Computed values

formula & system & functional & remark & VBM depth below vacuum [eV] \\
\hline
Hf2S3Se & sheet & DFT-PBEsol & - & 5.93 \\
TiZr$_{2}$S$_{6}$ & 2D slab, -1.2% uniaxial strain in its plane, at right angles to a shortest lattice vector & DFT-PBEsol & - & 6.07 \\
GaSe (gallium monoselenide) & 2D slab, on the lattice of GaTe & HSE06@PBE & - & 6.02 \\
InS & sheet & DFT (LDA) & - & 6.59 \\
KI & sheet & HSE06@PBE & - & 6.45 \\
WMoS$_{2}$Te$_{2}$ & 2D slab, +3% biaxial strain in its plane & SCAN & - & 5.34 \\
MoS$_{2}$ (moly disulfide) & 2D slab & HSE06@PBE & - & 6.04 \\
PtZrS4 & sheet & r2SCAN+rVV10 & - & 6.32 \\
ZrSeTe & 2D slab, +1% biaxial strain in its plane & MS2 & - & 4.92 \\
Sb4Se3Te3 & sheet, +2.25% uniaxial strain along a shortest lattice vector & DFT-PBE & - & 5.26 \\
WSeTe & sheet, +0.8% biaxial strain in its plane & DFT-PBE & doubtful & 5.30 \\
GaTeCl & 2D slab & r2SCAN+rVV10 & - & 6.80 \\
Na$_{2}$H$_{6}$SnSe$_{6}$ & 2D slab & HSE06@PBE & - & 6.06 \\
WMoSe$_{2}$Te$_{2}$ & 2D slab & DFT-PBEsol & - & 4.98 \\
Bi$_{5}$SbSeTe$_{8}$ & 2D slab, -2% biaxial strain in its plane & HSE06@PBE & - & 5.35 \\
Ga2SeS & sheet & DFT-PBE & doubtful & 6.13 \\
MnI2 & sheet & DFT-PBE & not the ground state & 5.37 \\
BN (boron nitride) & 2D slab, +2% biaxial strain in its plane & DFT-PBE & - & 5.90 \\
BiSbSe3 & sheet & DFT-PBE & - & 5.74 \\
CdI$_{2}$ (cadmium diiodide) & 2D slab & DFT-PBE & - & 6.41 \\
Al2SeS & sheet, on the lattice of Ga2SeS & DFT (r2SCAN) & - & 6.15 \\
GeSe (germanium(II) selenide) & 2D slab, -2% biaxial strain in its plane & DFT-PBEsol & doubtful: the k-points may have missed a band edge, or a crossing of bands & 4.01 \\
CdZnCl4 & sheet, +1.2% biaxial strain in its plane & DFT-PBE & - & 7.93 \\
AlNbAs2Br2 & sheet, +1.6% biaxial strain in its plane & DFT (LDA) & doubtful & 5.78 \\
WMoS$_{4}$ & 2D slab & RPBE & - & 5.74 \\
Ge$_{2}$CO$_{2}$ & 2D slab, +3% biaxial strain in its plane & PBE+D3 & - & 7.75 \\
MnFeBr$_{4}$ & 2D slab, +2% uniaxial strain in its plane, at right angles to a shortest lattice vector & DFT (r2SCAN) & - & 5.49 \\
InGaTe$_{2}$ & 2D slab & HSE06@PBE & doubtful & 5.61 \\
InSe (indium(II) selenide) & 2D slab & r2SCAN+SOC & - & 6.19 \\
MnMgSSe & 2D slab & DFT-PBEsol & not the ground state; doubtful & 5.47 \\
SnGeSSe$_{3}$ & 2D slab & DFT-PBEsol & doubtful & 5.94 \\
SnGe$_{5}$Te$_{3}$Se$_{3}$ & 2D slab & DFT (r2SCAN) & doubtful & 4.73 \\